Simulation summary

According to RPBE + harmonic transition-state theory on rescaled r2SCAN geometries and vibrations, migration of the F interstitial in Ti₂AlN in P6₃/mmc, No. 194 (in the slowest direction, along [001]) (remark: not checked against measurements; one saddle of the network is mostly a move of host atoms, with an assumed prefactor) has a common logarithm of the diffusion constant in m² s⁻¹ at 100 °C of -71.6, a common logarithm of the diffusion constant in m² s⁻¹ at 400 °C of -42.0, a common logarithm of the diffusion constant in m² s⁻¹ at 800 °C of -28.3, an apparent activation energy of the diffusion coefficient at 400 °C of 4.91 eV and a log10 of the diffusion pre-exponential factor D_0 (m²/s) at 400 °C of -5.2.
At the RPBE + harmonic transition-state theory on rescaled r2SCAN geometries and vibrations level, migration of the F interstitial in vanadium nitride in P6̄m2, No. 187 (on the way F takes a site of N and pushes that atom out, in the fastest direction, nearly isotropic) (remark: not checked against measurements; a lower path may have been missed; most of the impurity would be trapped at vacancies, so a measured diffusivity would be lower) shows a common logarithm of the diffusion constant in m² s⁻¹ at 100 °C of -53.3, a common logarithm of the diffusion constant in m² s⁻¹ at 400 °C of -32.0, a common logarithm of the diffusion constant in m² s⁻¹ at 800 °C of -22.1, an apparent activation energy of the diffusion coefficient at 400 °C of 3.54 eV and a log10 of the diffusion pre-exponential factor D_0 (m²/s) at 400 °C of -5.5.